Calculated properties

a mean-field microkinetic model on rev-vdW-DF2 (worse than guessing on published processes) predicts that thermal ALD of Ni2Al3 on Al-terminated Ni2Al3(10-11) from NiCp2, then Al(CH3)3, then H2 (doses: 10 Pa for 2 s then 100 Pa for 10 s then 100 Pa for 10 s, with 5 s purges) (remark: this model missed its lab check; the model has no sink for the precursor's carbon, so any that stays limits growth; the cycles deposit an excess of the co-reactant's metal, with solid C favoured; the co-reactant alone keeps depositing its own metal; not yet steady) has a net per-cycle Al growth at 400 °C of 2.1 atoms/nm² and a net per-cycle Ni growth at 400 °C of 0.00 atoms/nm². a mean-field microkinetic model on rev-vdW-DF2 (worse than guessing on published processes) predicts that NiAl thermal ALD (surface: Al-terminated NiAl(100), pulse 1: Ni(iPr-dad)2, pulse 2: Al(C2H5)3) (doses: 10 Pa for 2 s then 100 Pa for 10 s, with 5 s purges, iPr-dad: 1,4-diisopropyl-1,4-diazabutadiene) (remark: this model missed its lab check; the model has no sink for the precursor's carbon, so any that stays limits growth; the cycles deposit an excess of the co-reactant's metal, with solid AlN favoured; the co-reactant alone keeps depositing its own metal; not yet steady) has a net per-cycle Al growth at 400 °C of 5900 atoms/nm² and a net per-cycle Ni growth at 400 °C of 0.00 atoms/nm². a mean-field microkinetic model on RPBE//rev-vdW-DF2 (worse than guessing on published processes) gives the CpCo(CO)2/purge/Al(CH3)2Cl/purge/H2/purge cycle for thermal CoAl ALD on the Al/Co-terminated CoAl(110) substrate (doses: 10 Pa for 2 s then 100 Pa for 10 s then 100 Pa for 10 s, with 5 s purges) (remark: this model missed its lab check; the model has no sink for the precursor's carbon, so any that stays limits growth; no growth of CoAl, with solid C favoured; that may be false, as this functional puts deposition too far uphill) a net per-cycle Al growth at 200 °C of 0.00 atoms/nm² and a net per-cycle Co growth at 200 °C of 0.00 atoms/nm². a mean-field microkinetic model on r²SCAN+rVV10//rev-vdW-DF2 (worse than guessing on published processes) gives thermal ALD of ZrAl3 on Al-terminated D023-ZrAl3(110) from Zr(CH3O)(MeCp)2(CH3), then AlCl3, then H2 (doses: 10 Pa for 2 s then 100 Pa for 10 s then 100 Pa for 10 s, with 5 s purges) (remark: this model missed its lab check; the model has no sink for the precursor's carbon, so any that stays limits growth; no growth of ZrAl3, with solid ZrC favoured; that may be false, as this functional puts deposition too far uphill) a net per-cycle Al growth at 100 °C of 0.00 atoms/nm², a net per-cycle Zr growth at 100 °C of 0.00 atoms/nm², a net per-cycle Al growth at 300 °C of -0.017 atoms/nm², a net per-cycle Zr growth at 300 °C of 0.00 atoms/nm², a net per-cycle Al growth at 400 °C of -0.21 atoms/nm² and a net per-cycle Zr growth at 400 °C of -0.070 atoms/nm². a mean-field microkinetic model on rev-vdW-DF2 (worse than guessing on published processes) gives thermal ALD of CuAl2 on Al/Cu-terminated θ-CuAl2(101) from Cu(dmap)2, then AlI3, then H2 (doses: 10 Pa for 2 s then 100 Pa for 10 s then 100 Pa for 10 s, with 5 s purges, dmap: 1-dimethylamino-2-propoxide) (remark: this model missed its lab check; the precursor already loosens a ligand as it lands; the model has no sink for the precursor's carbon, so any that stays limits growth; saturation is unsure, as dense layers rebuild the surface; no growth of CuAl2; that may be false, as this functional puts deposition too far uphill) a net per-cycle Al growth at 400 °C of 0.00 atoms/nm² and a net per-cycle Cu growth at 400 °C of 0.0051 atoms/nm².